[DD-r²SCAN] monoclinic hafnium(IV) oxide (P2₁/c), defect pair of Hf-site Lu and O-site F, lowest-energy structure taken separately for each charge (remark: the supercell may bias an open shell's anisotropy; not checked against measurements): strain derivative of the defect formation energy, dE_f/dε, for biaxial tension in the (001) plane, q = -1, E_F at the VBM = -115 meV/%, strain derivative of the defect formation energy under uniaxial tension along [100], charge state -1, Fermi level at the VBM = -110 meV/%
[DD-r²SCAN] α-aluminum(III) oxide, defect pair of Al-site Zn and O-site Cl, lowest-energy structure taken separately for each charge (remark: the supercell may bias an open shell's anisotropy; not checked against measurements): strain derivative of the defect formation energy, dE_f/dε, for biaxial tension in the (001) plane, q = +1, E_F at the VBM = -395 meV/%, strain sensitivity of the defect formation energy under [100] uniaxial tensile stress, signed minimum over orientations (q = +1, Fermi level at VBM) = -159 meV/%, max. dE_f/dε over orientations (uniaxial stress ∥ [100], tensile ε > 0, q = +1, E_F = E_VBM) = -118 meV/%
[DD-r²SCAN] β-gallium sesquioxide, defect pair of Ga-site Hf and Ga-site Fe, lowest-energy structure taken separately for each charge (remark: the supercell may bias an open shell's anisotropy; not checked against measurements): strain derivative of the defect formation energy, dE_f/dε, for biaxial tension in the (001) plane, q = +1, E_F at the VBM = -163 meV/%, strain derivative of the defect formation energy under uniaxial tension along [100], charge state +1, Fermi level at the VBM = -34 meV/%